First-principles data

zinc-blende AlP in F-43m, Mn on Al's site
functional: HSE06
d_NN(Mn–P) at q = +1: 2.40 Å
displacement of Mn from the lattice site in charge state +1: 0.03 Å
d_NN(Mn–P) at q = 0: 2.41 Å
displacement of Mn from the lattice site in charge state 0: 0.01 Å
d_NN(Mn–P) at q = -1: 2.43 Å
displacement of Mn from the lattice site in charge state -1: 0.02 Å